Simulation summary

crystal; system; functional; remark; result
polar orthorhombic (Pca21) HfO2 with Nd on 6.25% of the cation sites and compensating vacancies on 1.56% of the O sites; (111) film at 0% biaxial strain, one quasi-random Hf30Nd2O63 cell, single domain, axis 1 the long one and 3 along the polarization as counted from fluorite; LDA; not checked against measurements; clamped-film piezoelectric coefficient d33,f along the film normal -2.05 pm/V
polar orthorhombic (Pca21) ZrO2 with Mg on 3.12% of the cation sites and compensating vacancies on 1.56% of the O sites; (001) film at +1% biaxial strain, one quasi-random Zr31MgO63 cell, single domain, axis 1 the long one and 3 along the polarization as counted from fluorite; LDA; not checked against measurements; clamped-film piezoelectric coefficient d33,f along the film normal -5.36 pm/V
polar orthorhombic (Pca21) ZrO2; (001) film at -1% biaxial strain, single domain, axis 1 the long one and 3 along the polarization as counted from fluorite; PBEsol; not checked against measurements; clamped-film piezoelectric coefficient d33,f along the film normal -3.27 pm/V
wurtzite GaN containing 50 at.% erbium relative to total cations; zero stress, single Ga24Er24N48 SQS, monodomain state; r2SCAN; the same calculation in r2SCAN+rVV10 missed its lab check; clamped-film piezoelectric coefficient d33,f along c 14.05 pm/V
wurtzite GaN with 16.7% Ca and 16.7% Hf on the cation sublattice; (0001) film, equibiaxial strain -2%, one SQS realization (Ga32Ca8Hf8N48), single polarization domain; PBEsol; the same calculation in r2SCAN+rVV10 missed its lab check; clamped-film piezoelectric coefficient d33,f along the film normal 3.34 pm/V
wurtzite AlN containing 16.7 at.% lanthanum relative to total cations; (0001) film, equibiaxial strain -2%, one SQS realization (Al40La8N48), single polarization domain; LDA; the same calculation in r2SCAN+rVV10 missed its lab check; clamped-film piezoelectric coefficient d33,f along the film normal 3.28 pm/V
Al/Ta co-substituted Pca2₁ HfO2 (Al on 12.5% of cation sites, Ta on 12.5% of cation sites); fully relaxed, one Hf24Al4Ta4O64 special quasirandom structure (SQS), single-domain, x_1 along the long axis and x_3 along P, with P referenced to fluorite; LDA; not checked against measurements; clamped-film piezoelectric coefficient d33,f along c -3.89 pm/V
Ce-substituted Pca2₁ Hf0.5Zr0.5O2, 6.25% of cation sites; (111) film with εxx = εyy = -3% in the film plane, one quasirandom Hf15Zr15Ce2O64 supercell, monodomain, index 1 for the long axis, index 3 for the polarization direction relative to fluorite; PBEsol; not checked against measurements; clamped-film piezoelectric coefficient d33,f along the film normal -5.14 pm/V